Calculated properties

* CeTh2O6 [P-3m1], temperature: 2400: PET-OMat, by classical dynamics at 300 K linear thermal expansivity at 300 K by molecular dynamics using a universal machine-learned force field 12.9 ×10⁻⁶ K⁻¹
* CeVB4 [Cmmm], temperature: 1200: PET-OMat, by classical dynamics at 300 K linear thermal expansivity at 300 K by molecular dynamics using a universal machine-learned force field 8.4 ×10⁻⁶ K⁻¹
* LaB6 [Pm-3m], temperature: 3200: PET-MAD, by classical dynamics at 300 K linear thermal expansivity at 300 K by molecular dynamics using a universal machine-learned force field 6.7 ×10⁻⁶ K⁻¹
* Sc3Ti2Pt3 [P6_3/mcm], temperature: 1200: PET-OMat, by classical dynamics at 300 K linear thermal expansivity at 300 K by molecular dynamics using a universal machine-learned force field 13.3 ×10⁻⁶ K⁻¹
* SrY2BeO5 [I4/mcm], temperature: 2400: PET-MAD, by classical dynamics at 300 K linear thermal expansivity at 300 K by molecular dynamics using a universal machine-learned force field 13.6 ×10⁻⁶ K⁻¹
* ThIr2Si2 [I4/mmm], temperature: 1600: PET-MAD, by classical dynamics at 300 K linear thermal expansivity at 300 K by molecular dynamics using a universal machine-learned force field 8.0 ×10⁻⁶ K⁻¹
* half-Heusler MgCuSn, temperature: 1200: PET-MAD, by classical dynamics at 300 K linear thermal expansivity at 300 K by molecular dynamics using a universal machine-learned force field 17.8 ×10⁻⁶ K⁻¹
* Zr2TiSi6 [Cmcm], temperature: 1600: PET-MAD, by classical dynamics at 300 K linear thermal expansivity at 300 K by molecular dynamics using a universal machine-learned force field 11.0 ×10⁻⁶ K⁻¹
* CsAlO2 [Cmce], temperature: 1600: PET-MAD, by classical dynamics at 300 K linear thermal expansivity at 300 K by molecular dynamics using a universal machine-learned force field 18.5 ×10⁻⁶ K⁻¹
* UCr4C4 [I4/m], temperature: 1600: PET-OMat, by classical dynamics at 300 K linear thermal expansivity at 300 K by molecular dynamics using a universal machine-learned force field 8.2 ×10⁻⁶ K⁻¹
* Ni7O8 [Fm-3m], temperature: 1600: PET-OMat, by classical dynamics at 300 K linear thermal expansivity at 300 K by molecular dynamics using a universal machine-learned force field 11.9 ×10⁻⁶ K⁻¹
* CsRbCr2Cl6 [P2_1], temperature: 800: PET-OMat, by classical dynamics at 300 K linear thermal expansivity at 300 K by molecular dynamics using a universal machine-learned force field 82.0 ×10⁻⁶ K⁻¹